DFT results

Calculations on a 2D slab of Ge₂SeTe with LDA+SOC yield an EA of 3.9 eV.
Calculations on a sheet of In2TeSe (+2% biaxial strain in its plane) with GGA-PBEsol yield an EA of 3.9 eV.
With HSE06@PBE, we obtain for a sheet of Zr2S3Se (on the lattice of Sn2S3Se) an EA of 4.8 eV.
Calculations on a 2D slab of In₆Se₅S (+1% uniaxial strain along a shortest lattice vector) with GGA-PBEsol (remark: doubtful) yield an EA of 4.5 eV.
With HSE06@PBE, we obtain for a 2D slab of indium(II) telluride an EA of 3.5 eV.
Calculations on a 2D slab of germanium(II) sulfide (-1.5% uniaxial strain along a shortest lattice vector) with PBE+D3 yield an EA of 3.4 eV.
With GGA-PBEsol, we obtain for a 2D slab of gallium monotelluride an EA of 3.8 eV.
Calculations on a 2D slab of molybdenum(IV) selenide with GGA-PBEsol yield an EA of 3.8 eV.
Calculations on a sheet of AgBP2S6 (+0.75% biaxial strain in its plane) with GGA-PBEsol yield an EA of 4.6 eV.
With rev-vdW-DF2, we obtain for a 2D slab of Bi₃SbTe₆ (+1% uniaxial strain along a shortest lattice vector) (remark: doubtful) an EA of 4.6 eV.
Calculations on a 2D slab of GeSSe (+1.2% uniaxial strain in its plane, at right angles to a shortest lattice vector) with GGA-PBE (remark: doubtful) yield an EA of 5.6 eV.
Calculations on a 2D slab of Sc₂Se₂Te (+3.6% biaxial strain in its plane) with r²SCAN yield an EA of 4.5 eV.